Computed values

Rh2CoAl3 (Cmmm) | PBEsol | volume 12.7 Å³/atom
SrAuZn (Pnma) | PBEsol | volume 22.9 Å³/atom
Rb2Al2BiAsH2 (Pc), 2 + 2 superlattice | PBEsol | volume 25.5 Å³/atom
LaRhPdBiAs (P4/nmm) | PBEsol | volume 21.0 Å³/atom
NiAgIn4 (P4/mbm), 2 + 2 superlattice | SevenNet-0 (machine-learned potential) | volume 21.3 Å³/atom
Zn2VSe2S2 (C2), 1 + 1 superlattice | SevenNet-l3i5 (machine-learned potential) | volume 23.2 Å³/atom
IrGeP (Pmn21) | r2SCAN | volume 15.9 Å³/atom
In8BiSb (P-3m1), 1 + 1 superlattice | MACE-MPA-0 (machine-learned potential) | volume 28.2 Å³/atom
Hf2Zr2C (P4/mmm), 3 + 3 superlattice | PBEsol | volume 18.8 Å³/atom
TaAs (Pnma) | PET-OMat-S (machine-learned potential) | volume 17.9 Å³/atom
BaSrMgZnSi2 (Pmm2), superlattice period 1 + 1 | PET-OMAD-S (machine-learned potential) | volume 24.7 Å³/atom
PtPdGe (P4/nmm) | PBEsol | volume 15.6 Å³/atom